Computed values

1. SiGe3O8 (Immm), ε_biax = -2% in the (001) plane: GLLB-SC harmonic mean of the directional hole effective masses 1.641 m₀
2. GeF2 (P212121), ε_biax = -1.5% in the (100) plane: LDA harmonic mean of the directional hole effective masses 2.754 m₀, E_strain 0.909 meV per atom, mean in-plane stress σ∥ (positive = tensile) -0.662 GPa
3. MgZnW2O8 (P2): PBEsol harmonic mean of the directional hole effective masses 2.352 m₀
4. Sc3SbSe3Te3 (Cm): PBE (remark: doubtful) harmonic mean of the directional hole effective masses 0.370 m₀
5. Ge2SnTiO6 (P4/mmm): AM05+U (remark: doubtful) harmonic mean of the directional hole effective masses 1.415 m₀
6. LaNbO4 (Cmmm), keeping the YNbO4 lattice: PBE harmonic mean of the directional hole effective masses 1.186 m₀
7. Ba2ZrSnO6 (P4/mmm), +2.4% biaxial strain in the (110) plane: PBEsol (remark: doubtful) harmonic mean of the directional hole effective masses 1.202 m₀
8. B12GeC2 (Cm), +1.2% uniaxial deformation along [001]: rev-vdW-DF2 (remark: doubtful) harmonic mean of the directional hole effective masses 0.694 m₀
9. gamma-Bi2Sn2O7: WC harmonic mean of the directional hole effective masses 3.085 m₀
10. Na2TaNbSe6 (R3): r2SCAN harmonic mean of the directional hole effective masses 0.754 m₀
11. In2GeSiO7 (Cm): PBEsol harmonic mean of the directional hole effective masses 1.917 m₀
12. MgCl2, two-dimensional crystal: PBEsol harmonic mean of the directional hole effective masses 0.988 m₀
13. Bi2S2ICl (Pmn21): PBE+D3(BJ) harmonic mean of the directional hole effective masses 0.853 m₀
14. SrPbTi2O6 (P4/mmm), +1.5% biaxial strain in the (001) plane: PBE (remark: doubtful) harmonic mean of the directional hole effective masses 1.691 m₀
15. PbGeO2 (Cm): GLLB-SC harmonic mean of the directional hole effective masses 2.719 m₀
16. Ba2Na2CS (P-6m2): r2SCAN (remark: doubtful) harmonic mean of the directional hole effective masses 1.508 m₀
17. Cs2Sn2Cl3Br3 (Pmmm): PBE+D3 harmonic mean of the directional hole effective masses 0.063 m₀, E − E(P-4m2 ordering) -2.685 meV per atom
18. Al4P3As (Amm2), +2.4% uniaxial deformation along [010]: rSCAN harmonic mean of the directional hole effective masses 0.359 m₀, E_strain 4.801 meV per atom, applied uniaxial stress (σ > 0 for tension) 3.022 GPa
19. CsPt2S3 (R-3m): r2SCAN harmonic mean of the directional hole effective masses 1.337 m₀
20. InAl2BN4 (Pm), keeping the GaAl2BN4 lattice: PBEsol harmonic mean of the directional hole effective masses 0.925 m₀
21. MgZn3O4 (P3m1), -0.8% uniaxial deformation along [1-100]: WC harmonic mean of the directional hole effective masses 0.661 m₀
22. Ba4Zn2AsPBi2 (Cm), under biaxial strain of +3% in the (001) plane, other dimensions fixed: PBE+D3(BJ) harmonic mean of the directional hole effective masses 0.178 m₀
23. 15R-ZnS (R3m), -2.4% uniaxial strain along [11-20]: PBEsol harmonic mean of the directional hole effective masses 0.421 m₀, E_strain 3.549 meV per atom, applied uniaxial stress (σ > 0 for tension) -2.351 GPa [observed: unstrained ZnS (phase not stated): hole mass 0.59 m_e]
24. Al4In7GaN12 (P3m1): r2SCAN harmonic mean of the directional hole effective masses 0.308 m₀
25. AcCl3 (P63/m), on the lattice of AcBr3: rev-vdW-DF2 harmonic mean of the directional hole effective masses 1.881 m₀
26. CaCd2ZnO4 (P3m1): PBE harmonic mean of the directional hole effective masses 1.023 m₀
27. Sn4Se3Te (P4mm), keeping the Pb4Se3Te lattice: LDA (remark: doubtful: the gap is so narrow that the bands may be inverted) harmonic mean of the directional hole effective masses 0.142 m₀
28. Hf3S4Se2, two-dimensional crystal: PBEsol harmonic mean of the directional hole effective masses 0.210 m₀
29. Pb4Zr2Sb2O13 (Imm2), at 9 GPa: GLLB-SC harmonic mean of the directional hole effective masses 1.126 m₀
30. TiGeSi2N4O2 (P1): LAK (remark: doubtful) harmonic mean of the directional hole effective masses 3.007 m₀
31. Sc2PbHfO6 (R-3), under an applied pressure of 3 GPa: PBEsol harmonic mean of the directional hole effective masses 2.366 m₀
32. SiWO5 (Pm), +0.5% biaxial strain in the (001) plane: GLLB-SC (remark: doubtful) harmonic mean of the directional hole effective masses 5.187 m₀